HSE06 gives Zr<sub>4</sub>Ti<sub>7</sub>VMo<sub>4</sub> (I4mm) (close pair) a density of states within about 0.4 eV of the Fermi level of 1.095 states/eV per atom.
SevenNet-0 (machine-learned potential) gives ordered Sn<sub>0.5</sub>Si<sub>0.1</sub>Ge<sub>0.4</sub> (Cm) a bulk modulus of 44 GPa.
DD-r2SCANH gives antimony on the sulfur site (next to 1 Cu and 1 S) in CsCuS<sub>4</sub> (P2<sub>1</sub>2<sub>1</sub>2<sub>1</sub>) (1 in 32) a theoretical gap between filled and empty levels of 1.868 eV, a net spin moment of the cell of 1 μB and a largest spin moment on one atom of 0.247 μB.
PET-MAD-S 1.6 (machine-learned potential) predicts that La<sub>4</sub>Po<sub>3</sub>Te (Pm-3m) has a highest zone-centre vibration of the computed cell of 126.1 cm⁻¹ and an energy of mixing from LaPo and LaTe in the Fm-3m structure of 12.37 meV/atom.
LDA predicts that RuIrCuAl (P4mm) has a density of states within about 0.2 eV of the Fermi level of 0.867 states/eV per atom and a mean Fermi velocity of 2.739 10⁵ m/s.
r2SCAN+SOC gives ordered CdS<sub>0.25</sub>Se<sub>0.75</sub> (010) (C2/m) (5.9 Å film) a density of states within about 0.2 eV of the Fermi level of 0.300 states/eV per atom.
r²SCAN gives the (100) surface of MgLaPd2Al (P4/nmm) (8.5 Å film) a work function of 3.6 eV.
Stillinger-Weber (force field) predicts that Zn3SSeTe (Imm2) has a volume of 24 Å³/atom.
r²SCAN gives BaPt3 (R-3m) a lattice constant a of 4.575 Å, a lattice constant c of 16.30 Å, a density of 12.18 g/cm³, a mean distance to the nearest neighbour of 2.733 Å and a shortest distance between two atoms of 2.654 Å.
PBEsol gives a (110)-oriented slab of MnAu<sub>2</sub>Zn (about 9 Å thick, with Pd for the outermost Au) a mean distance to the nearest neighbour of 2.624 Å, a height between the outermost atoms of 6.663 Å and a distance from a replaced site to the nearest atom of the rest of the film of 2.556 Å.
PET-MAD-S 1.6 (machine-learned potential) predicts that aluminum on the gallium site (9-fold site) in CaNiGa<sub>6</sub> (P4/mmm) (1 in 24) has a substitution energy of -0.1 eV.
r²SCAN predicts that BaVNiAs<sub>2</sub> (I-4m2) has a density of states within about 0.4 eV of the Fermi level of 0.501 states/eV per atom, a spin polarisation near the Fermi level of 41.72 % and a largest spin moment on one atom of 1.564 μB.
r²SCAN predicts that a neutral Mn vacancy in RbCuMnTe2 (Imm2) (30-atom cell) has a net spin moment of the cell of 3 μB and a largest spin moment on one atom of 4.208 μB.
PBEsol gives NbW<sub>3</sub>Mo<sub>8</sub> (010) (Cmmm) (9.4 Å film) a surface energy of 3.8 J/m2.
r²SCAN gives the (10-10) surface of Ca2Cu3 (P-3m1) (10.6 Å film) a mean distance to the nearest neighbour of 2.573 Å, a distance between the film's outermost nuclei of 9.291 Å and a shortest distance between two atoms of 2.392 Å.
rev-vdW-DF2 gives Mn<sub>3</sub>FeSe<sub>4</sub>F<sub>4</sub> (P3m1) a volume of 17 Å³/atom.